formula & symmetry & system & method & remark & result \\
\hline
AsGa & F$\bar{4}$3m, No. 216 & substitutional Si on the As sublattice at an anti-phase boundary on (110), after sliding sideways from the ideal structure, charge -1, relative to its site in the bulk & HSE06 on r2SCAN geometries (VASP) & not checked against measurements & E$_{seg}$ (1.1 Å from the fault midplane, coordinated by 1 As + 3 Ga) -0.421 eV; site energy at 3.0 Å from the fault center with 4 Ga neighbors 0.046 eV \\
AsCu$_{3}$S$_{4}$ & P$\bar{4}$3m, No. 215 & r2SCAN structure & r2SCAN with spin–orbit coupling + Boltzmann transport with a constant mean free path & the same calculation in r2SCAN missed its lab check; the mean Hall coefficient's sign depends on the scattering that is assumed & ordinary Hall effect (OHE) coefficient at 295 K (weak field, negative for electrons) 9.76 ×10⁻¹⁰ m³/C \\
reaction Ta((CH3)3CN)(N(CH3)2)3* → Ta((CH3)3CN)(CH3NCH2)(N(CH3)2)2* + H* on N-terminated ε-TaN(10-11) & - & - & harmonic transition-state theory on optB88-vdW//rev-vdW-DF2 & the same calculation in rev-vdW-DF2 missed its lab check on barriers & log10(k$_{f}$/s⁻¹) at 200 °C 10.7; log10(k$_{f}$/s⁻¹) at 300 °C 11.2; log10(k$_{f}$/s⁻¹) at 400 °C 11.5; common logarithm of the rate constant of the back reaction in s⁻¹ per site, at 300 °C and unit coverages 1.4; log10 γ at 300 °C, γ = reaction probability per gas-surface collision 0.0 \\
clean Ge(100) p(2×2) with asymmetric dimers & - & etch step CF4(g) → CF3 (on 1 Ge) + F (on 1 Ge) (CF4 breaking its C-F bond), 1.28 nm² cell & r2SCAN+rVV10 & - & ZPE correction to E$_{a}$ (from the adsorbed state) -0.08 eV; ZPE correction to E$_{TS}$ (referenced to separated reactants) -0.07 eV; ZPE correction to E$_{ads}$ before reaction 0.01 eV; zero-point energy correction to the reaction energy, from separated reactants to product -0.04 eV \\
thermal ALD of NiAl on Al/Ni-terminated NiAl(110) from Ni(EtCp)2, then Al(CH3)3, then H2 & - & doses: 10 Pa for 2 s then 100 Pa for 10 s then 100 Pa for 10 s, with 5 s purges & a mean-field microkinetic model on optB88-vdW//rev-vdW-DF2 (worse than guessing on published processes) & this model missed its lab check; growth from the precursor alone may be false; the model has no sink for the precursor's carbon, so any that stays limits growth; no growth of NiAl, with solid C favoured; that may be false, as this functional puts deposition too far uphill & net number of Al atoms deposited per unit area per cycle at 100 °C 0.00 atoms/nm²; net number of Ni atoms deposited per unit area per cycle at 100 °C 0.00 atoms/nm² \\
thermal atomic layer deposition of rhodium on Rh(211) from (1,3-butadiene)(cyclopentadienyl)rhodium with NH$_{3}$ as the co-reactant & - & doses: 10 Pa for 2 s then 100 Pa for 10 s, with 5 s purges & a mean-field microkinetic model on RPBE//rev-vdW-DF2 (worse than guessing on published processes) & this model missed its lab check; every site acts as a step edge in the model; the precursor already loosens a ligand as it lands; the model has no sink for the precursor's carbon, so any that stays limits growth; self-limited growth, with solid C favoured & net number of Rh atoms deposited per unit area per cycle at 300 °C 0.49 atoms/nm² \\
W (110), bare & - & reaction HfCp(NMe2)3 → C11H22HfN3* + H* (by C-H scission; HfCp(NMe2)3 = (cyclopentadienyl)tris(dimethylamido)hafnium) at a full inhibitor layer of 2,2,6,6-tetramethyl-3,5-heptanedione (enol) (bound by Hthd → C11H19O2* + ½ H2; 1.3 per nm²), less one molecule per cell,, 1.48 nm² cell, gas at 10 Pa & transition-state theory on rev-vdW-DF2//r2SCAN+rVV10 & not checked against measurements; with estimated vibrations & log10 of the net rate per site in s⁻¹ at 150 °C, ignoring competing reactions 4.1; log10 of the net rate per site in s⁻¹ at 250 °C, ignoring competing reactions 4.1; log10 of the net rate per site in s⁻¹ at 350 °C, ignoring competing reactions 4.0 \\
anatase TiO$_{2}$:In,F (2 In replacing Ti, 2 F replacing O, 8-formula-unit cell) & - & lowest arrangement found, stress-free, space group P-421m, the ideal anatase cell's axes a ≤ b, single domain at 0 K and fixed strain & PBEsol & the same calculation in r2SCAN+rVV10 missed its lab check & large-signal permittivity along b over ±1 MV/cm 50.5; change in polarization along b on applying 1 MV/cm 4.39 μC/cm2; b-axis energy storage density (ESD) at 1 MV/cm 2.17 J/cm³ \\
gas-phase ion-pair formation e⁻ + HfH(iPr)3 → Hf(iPr)3⁺ (rearranged) + H⁻ + e⁻ & - & - & ωB97M-V//ωB97X-D3(BJ) & not checked against measurements & E$_{th}$ (thermochemical, 0 K) 7.76 eV \\
SiMe3Cl adsorbed on fluorinated rutile SnO2(110), with 4.7 terminal F and 4.7 bridging F per nm² & - & coverage 0.78 per nm², intact & r2SCAN+rVV10 & - & shortest nonbonded distance from Cl of the adsorbed species to Sn of the substrate surface 3.81 angstrom; largest change in silicon-chlorine bond length on adsorption 0.014 angstrom \\
*Ru(CH$_{3}$)Cl(CO)$_{3}$ → *RuCl(CO)$_{3}$ + *CH$_{3}$ on the Al-terminated (100) facet of RuAl & - & - & rev-vdW-DF2 & this method puts whole depositions too far uphill & reaction energy E$_{rxn}$, non-interacting separate adsorbates -0.93 eV \\
the gas-phase dissociation SiHFBr2 → SiHBr2 + F & - & - & r2SCAN-D4//ωB97X-D3(BJ) & not checked against measurements & bond cleavage energy at 0 K 6.33 eV \\
clean Cu(111) vs. amorphous SiO$_{2}$ with 4.1 OH/nm² & - & initial uptake of (cyclopentadienyl)tris(dimethylamido)hafnium after the inhibitor benzenethiol (100 Pa; a layer with a one-molecule gap in each cell wherever it stays), precursor at 10 Pa & transition-state theory on r2SCAN+rVV10 (no better than guessing on published processes) & this method missed its lab check on sticking probabilities; first steps on ideal surfaces, not a film's selectivity; one patch of a glass that a learned potential made; the limits are for a further step that takes 1 s or no time; the slab has a lower form; this approach missed its lab check on selectivity; uptake on Cu(111) is rough & lower bound on the base-10 logarithm of the uptake rate on Cu(111) relative to SiO$_{2}$ at 150 °C -33.8; lower bound on the base-10 logarithm of the uptake rate on Cu(111) relative to SiO$_{2}$ at 250 °C -28.6; lower bound on the base-10 logarithm of the uptake rate on Cu(111) relative to SiO$_{2}$ at 350 °C -25.0; upper bound on log10 of the uptake-rate ratio, Cu(111) to SiO$_{2}$, at 150 °C -25.0; upper bound on log10 of the uptake-rate ratio, Cu(111) to SiO$_{2}$, at 250 °C -21.5; upper bound on log10 of the uptake-rate ratio, Cu(111) to SiO$_{2}$, at 350 °C -19.0 \\
wurtzite GaN & P6$_{3}$mc, No. 186 & point defect Mg$_{\mathrm{Ga}}$, charge -1, atom: Ga with 4 N at 1.91 to 1.96 Å, 3.2 Å from the defect & r2SCAN ΔSCF & such values missed their lab check, which had only other elements & Ga 2p binding energy shift with respect to the pristine bulk -0.48 eV; initial-state Ga 2p binding-energy shift with respect to the pristine crystal -0.49 eV; ΔE$_{B}$(Ga 2p) due to final-state effects (vs. the pristine host) 0.01 eV \\
the gas-phase reaction SiCl3(CH2CH2CH3) + Si(NH2)(OSiH3)3 → SiCl2(NH2)(CH2CH2CH3) + SiCl(OSiH3)3 & - & second reactant: a molecular model of an amino group on oxide; surface modeled: silicon oxynitride & PBE0-D3(BJ)//ωB97X-D3(BJ) & not checked against measurements & relative enthalpy ΔH of the singlet TS in step 2 of 2 at 298 K (separated reactants as zero) 37.7 kJ/mol \\
zinc-blende Ge$_{0.5}$Si$_{0.5}$ & F$\bar{4}$3m, No. 216 & point defect O$_{\mathrm{i}}$, in the growth that favours it most, with chemical potentials relative to the elements of -4.53 eV for O & r2SCAN with HSE06 band edges & a lower state may be missing; not checked against measurements & formation energy at the VBM for charge state 0 2.55 eV; formation energy at the VBM for charge state -2 5.70 eV; defect formation energy with E$_{F}$ halfway between the VBM and CBM 2.55 eV \\
O-bound tris(dimethylamido)molybdenum fragment from the reaction of Mo(NMe2)4 with surface O-H (byproduct HNMe2) on amorphous SiO$_{2}$ having 4.1 OH per nm² & - & reaction Mo(NMe2)3* + H2 → MoH(NMe2)2* + HNMe2, 1.45 nm² cell, gas at 10 Pa & transition-state theory on rev-vdW-DF2//r2SCAN+rVV10 & not checked against measurements; a structure isn't fully relaxed; one patch of a glass that a learned potential made; the adsorbed molecule has a nearly broken bond; the slab has a lower form & log10 of the net rate per site in s⁻¹ at 150 °C, ignoring competing reactions -9.0; log10 of the net rate per site in s⁻¹ at 250 °C, ignoring competing reactions -6.7; log10 of the net rate per site in s⁻¹ at 350 °C, ignoring competing reactions -5.2; log10 of the net rate per site in s⁻¹ at 450 °C, ignoring competing reactions -4.0 \\
Ge (Fd-3m) with In on 0.781% of the Ge sites (3.4×10²⁰ cm⁻³) & - & periodic array of neutral dopants, at the undoped r2SCAN lattice, no spin-orbit coupling, conduction band edge taken at L & r2SCAN & the same calculation in HSE06 missed its lab check; the band edge that is followed isn't the host's outermost in this method & theoretical shift in band-gap energy when the undoped host is given as many holes, balanced by a uniform negative background charge 0.004 eV \\
amorphous In-Ga-Zn oxide (In:Ga:Zn = 1:3:6) & - & Zn atom (with a share of the trapped electrons; neighbours O at 1.93 and 1.98 Å; nearest metal Zn at 2.47 Å; 1.63 Å from the defect) at an O vacancy holding one H (charge -1; as H on metal; the missing O was bonded to 1 Ga and 3 Zn; nearest metals Zn at 1.4 Å, Zn at 1.4 Å, Zn at 1.6 Å, Zn at 3.4 Å and Zn at 3.4 Å) & LAK on r2SCAN geometries & such values missed their lab check; a learned potential made the glass; metals trap two of the electrons, and in HSE06 such forms are almost never as stable as charge +1 & QCC C_Q for Zn-67 45.3 MHz; quadrupolar asymmetry 0.35 \\
free pair of neutral iron and mercury atoms & - & lowest electronic state found, head-on collision, by centre-of-mass energy & scalar-relativistic Hartree-Fock & not checked against measurements & r$_{min}$ at 1 eV 2.519 angstrom; r$_{min}$ at 3 eV 2.137 angstrom; r$_{min}$ at 10 eV 1.761 angstrom; r$_{min}$ at 30 eV 1.457 angstrom; r$_{min}$ at 100 eV 1.142 angstrom; r$_{min}$ at 300 eV 0.884 angstrom \\
NiSi2 & Fm-3m & (211) surface & r2SCAN+rVV10//rev-vdW-DF2 & not checked against measurements & specific surface energy 1.66 J/m^2 \\
polar orthorhombic (Pca21) HfO2 with Mg on 3.12% of the cation sites and compensating vacancies on 1.56% of the O sites & - & (001) film at +2% biaxial strain, one quasi-random Hf31MgO63 cell, single domain, axis 1 the long one and 3 along the polarization as counted from fluorite & r2SCAN & not checked against measurements & piezoelectric constant e$_{33}$ -1.95 C m⁻²; piezoelectric constant e$_{31}$ -3.39 C m⁻²; piezoelectric constant e$_{32}$ -1.91 C m⁻²; piezoelectric constant e$_{15}$ -0.66 C m⁻²; piezoelectric constant e$_{24}$ 0.35 C m⁻² \\
OH-terminated amorphous TiO$_{2}$ (4.1 OH nm⁻²) & - & H2O adsorbed on a full inhibitor layer of aniline (bound by aniline + OH* → C6H6N* + H2O; 2.7 per nm²), 1.46 nm² cell, gas at 10 Pa & transition-state theory on rev-vdW-DF2//r2SCAN+rVV10 & r2SCAN+rVV10 missed its lab check on layers' densities and losses; one patch of a glass that a learned potential made & common logarithm of the fraction of sites occupied by the intact molecule at equilibrium at 250 °C, disregarding reactions -6.9 \\
solid C9H27ClSi4 (SMILES C[Si](C)(C)[Si](Cl)([Si](C)(C)C)[Si](C)(C)C) & - & molecular crystal, space group Pa-3, 8 formula units per primitive cell & rev-vdW-DF2 & this method missed its lab check on differences between like compounds; this functional's sublimation energies depend on the pseudopotentials & energy of sublimation in the static-lattice approximation 99.1 kJ/mol; subl. enthalpy (298 K, ΔE$_{static}$ − 2RT approximation) 94.1 kJ/mol; intermolecular cohesive energy (molecules fixed in their crystal conformation) 104.6 kJ/mol; energy of the gas-phase optimised molecule relative to the isolated molecule in its crystal conformation -5.5 kJ/mol \\
bare (0001)-oriented ruthenium surface & - & C atom (in C14H17Ru; bonded to 2 H and 2 C; one of 2 alike) of the adsorbed product of the step Ru(EtCp)2 → C14H17Ru* + H* (Ru(EtCp)2 dissociates at a C-H bond of an ethyl's CH3), coverage 0.99 per nm² & r2SCAN ΔSCF on r2SCAN+rVV10 geometries & not checked against measurements; the product may have lower forms; the hole is probably overscreened in this small cell; a charge-transfer final state, so the main line may lie higher & core-level C 1s binding-energy shift (relative to C bonded to 2 H and 2 C in gaseous Ru(EtCp)2, after adding the adsorbate-free surface's work function) 0.85 eV; final-state (screening) part of the C 1s shift (relative to C bonded to 2 H and 2 C in gaseous Ru(EtCp)2, after adding the adsorbate-free surface's work function) -1.10 eV \\
Al$_{2}$Cu & I4/mcm, No. 140 & 0.2 at.% excess Al & PBEsol + dilute-defect thermodynamics & the same calculation in r2SCAN missed its lab check on diffusion in compounds; a lower path may exist & Q$_{eff}$ ⊥ c (300 °C, Cu antisite-vacancy pair, formation + migration) 3.56 eV; total effective activation energy for diffusion perpendicular to the c axis by vacancy pairs (divacancies) at 300 °C, formation plus migration 2.65 eV \\
OH,H-co-terminated Si(100)-(2×1), one OH and one H per dimer, with same-side placement of every OH in the row & - & etch step (*Si)2(*SiH)Si(OH) + H2O(g) + H2O(g) → (*Si)(*SiH)Si(OH)2 + *SiH + H2O(g) (H2O breaking the Si-Si back bond, with a second H2O as the proton's relay), 1.18 nm² cell & HSE06-D3(BJ)//r2SCAN+rVV10 & not checked against measurements & coadsorption energy of the two molecules before reaction (negative = bound) -1.29 eV; ΔE$_{r}$ from isolated reactants to desorbed products -0.26 eV; ΔE$_{rxn}$ (separated reactants → separated products, most favourable site found) -0.40 eV; reaction energy before product desorption, relative to the separated reactants -0.76 eV \\
*CHCC → *CH + *C2 on the Al-terminated (110) facet of Al$_{3}$Ti & - & - & optB88-vdW//rev-vdW-DF2 & not checked against measurements & reaction energy E$_{rxn}$, non-interacting separate adsorbates 0.69 eV \\
gas-phase dissociation BH2Et → BHEt + H & - & - & CCSD(T)//ωB97X-D3(BJ) & not checked against measurements & bond cleavage energy at 0 K 4.43 eV \\
interstitial H in amorphous In-Zn-O with an In/Zn atomic ratio of 5/1 & - & - & r2SCAN & a learned potential made the glass; not checked against measurements; the RPA puts such levels lower in energy; some of its traps are shallow in r2SCAN, and may ionise in a larger cell & σ[ε(+1/-1)], site-to-site 0.22 eV; standard deviation of the (+1/-1) charge transition level over sites, after any downhill hop in each charge state 0.21 eV \\
gaseous Mo(NtBu)2H & - & name: bis(tert-butylimido)hydridomolybdenum & binary-encounter-Bethe (BEB) theory on Hartree-Fock orbitals with an ωB97M-V threshold & not checked against measurements; Hartree-Fock's electronic state may differ from DFT's & total electron impact ionisation cross-section at 50 eV 27.5 Å²; total electron impact ionisation cross-section at 70 eV 29.4 Å²; total electron impact ionisation cross-section at 100 eV 28.8 Å²; total electron impact ionisation cross-section at 200 eV 23.0 Å²; total electron impact ionisation cross-section at 500 eV 13.5 Å²; total electron impact ionisation cross-section at 1000 eV 8.22 Å² \\
Cu_Si in CoSi(100) (Co/Si-terminated, site depth 0.6 Å) & - & - & rev-vdW-DF2 & - & signed vertical distance of Cu above the clean slab's top atoms -0.63 angstrom; Cu displacement from the ideal lattice site 0.04 angstrom; shortest d(Cu–Co) 2.38 angstrom; shortest d(Cu–Si) 2.58 angstrom; q$_{Bader}$(Cu) 0.02 e; Δr$_{max}$ (host atoms) 0.15 angstrom \\